## Ag2MgGeTe4 (I-4, no. 82), temperature: 300
DFT (PBEsol) results
lattice thermal conductivity along c at 300 K by the Boltzmann equation in PBEsol: 1.07 W/(m K)

## AgCu3O2 (I4132, no. 214), temperature: 600, bands: hse06, carriers: electrons, doping: 19
phonons at Γ and the response to a field (r²SCAN+U) results
static permittivity, as AMSET was given it: 7.6
polar phonon's effective energy: 31 meV

## RbNaNb2Se4 (P63/mmc, no. 194), carriers: electrons
HSE06 with spin-orbit coupling where it matters, at 300 K results
density-of-states mass of the electrons in HSE06: 3.29 mₑ

## Sc3Hf6Ir6PdPt2Bi3Sb6 (Imm2, no. 44)
DFT (r2SCAN) results
formation energy: -0.99 eV per atom